Pb$_4$SnS$_4$Se (Cm), (010) surface, film thickness 6.3 Å by HSE06 → average nearest-neighbour interatomic distance 2.625 Å, slab thickness d between the centres of the outermost atoms 4.285 Å, min. internuclear distance 2.491 Å
intermetallic SrTiSn$_3$ (P6$_3$/mmc), (11$\bar{2}$0) surface, film thickness 6.9 Å by r2SCAN → average nearest-neighbour interatomic distance 2.922 Å, slab thickness d between the centres of the outermost atoms 6.621 Å, min. internuclear distance 2.743 Å
scandium titanium manganese silicide Sc$_2$TiMnSi$_2$ (P$\bar{4}$m2), (001) surface, film thickness 7.0 Å by PBEsol → average nearest-neighbour interatomic distance 2.596 Å, slab thickness d between the centres of the outermost atoms 4.703 Å, min. internuclear distance 2.542 Å
CdZnSe2 (R3m), (11-20) surface, 8.3 Å film by r2SCAN → average nearest-neighbour interatomic distance 2.483 Å, slab thickness d between the centres of the outermost atoms 7.053 Å, min. internuclear distance 2.386 Å
Cu$_2$GeSe$_3$ (copper germanium selenide) (Cmc2$_1$), (100) surface, film thickness 11.7 Å by HSE06 → average nearest-neighbour interatomic distance 2.360 Å, slab thickness d between the centres of the outermost atoms 9.959 Å, min. internuclear distance 2.321 Å
La3PtCu (C2/m), (010) surface, 6.1 Å film by r2SCAN → average nearest-neighbour interatomic distance 2.792 Å, slab thickness d between the centres of the outermost atoms 4.256 Å, min. internuclear distance 2.462 Å
hafnium chromium nitride Hf$_3$Cr$_2$N$_5$ (I4/mmm), (110) surface, film thickness 8.8 Å by r2SCAN → average nearest-neighbour interatomic distance 2.115 Å, slab thickness d between the centres of the outermost atoms 6.818 Å, min. internuclear distance 2.069 Å
SrS$_3$ (strontium trisulfide) (P$\bar{4}$2$_1$m), (100) surface, film thickness 13.3 Å by HSE06 → average nearest-neighbour interatomic distance 2.301 Å, slab thickness d between the centres of the outermost atoms 12.68 Å, min. internuclear distance 2.046 Å
Y3As2Bi (P-3m1), (10-10) surface, 14.3 Å film by r2SCAN → average nearest-neighbour interatomic distance 2.837 Å, slab thickness d between the centres of the outermost atoms 13.02 Å, min. internuclear distance 2.703 Å
L12 TiPd$_3$, (311) surface, film thickness 4.7 Å by r2SCAN → average nearest-neighbour interatomic distance 2.477 Å, slab thickness d between the centres of the outermost atoms 3.251 Å, min. internuclear distance 2.371 Å
intermetallic AgCu (Cmmm), (001) surface, film thickness 6.9 Å by r2SCAN → average nearest-neighbour interatomic distance 2.544 Å, slab thickness d between the centres of the outermost atoms 5.663 Å, min. internuclear distance 2.377 Å
intermetallic Hf$_2$MnIn (P4/mmm), (110) surface, film thickness 8.9 Å by r2SCAN → average nearest-neighbour interatomic distance 2.730 Å, slab thickness d between the centres of the outermost atoms 7.249 Å, min. internuclear distance 2.515 Å